| Crystal | Symmetry | System | Functional | Density of states within about 0.2 eV of the Fermi energy [states/eV per atom] |
|---|---|---|---|---|
| WSiC2 | R3m, rhombohedral | (11-20) face, 9.3 Å thick | DFT (r2SCAN) | 0.364 |